TiZrCN [R3m] by HSE06 -> theoretical band gap 0.00 eV
BaIn₂ [#191] by SG4 (remark: without LO-TO splitting) -> highest zone-center phonon 144 cm-1
Pb₄Bi₄Se₅Te₅ [#6], +2.4% equibiaxial strain in (001) by GFN1-xTB (tight binding) -> energy relative to the unstrained cell 6.437 meV/atom, mean in-plane stress, positive in tension 1.527 GPa
Pt₂Ni₂GeSi [#99] by PBEsol -> theoretical band gap 0.00 eV